{"formula": "wurtzite GaN", "case": "nearest-neighbor As_N–Zn_Ga pair, charge 0, spin 1/2, about Cs symmetry, nucleus: As with 3 Ga at 2.28 to 2.29 Å and 1 Zn at 2.37 Å, part of the defect and with the most spin", "xc": "PBEsol on HSE06 geometries", "remark": "the isotropic part lacks core polarization; in a test radical the isotropic part was over 25% off the all-electron value", "⁷⁵As isotropic hfcc [MHz]": 86.6, "axial component T of the As-75 hyperfine tensor (A∥ = a_iso + 2T) [MHz]": 160}
{"formula": "cubic GaAs", "case": "Ta_Ga, charge 0, spin 1, about Td symmetry, nucleus: As with 4 Ga at 2.45 to 2.46 Å, 6.2 Å from the atom with the most spin, mean of 12 alike", "xc": "PBEsol on HSE06 geometries", "remark": "the isotropic part lacks core polarization; in a test radical the isotropic part was over 25% off the all-electron value", "⁷⁵As isotropic hfcc [MHz]": 5.96, "axial component T of the As-75 hyperfine tensor (A∥ = a_iso + 2T) [MHz]": 0.54}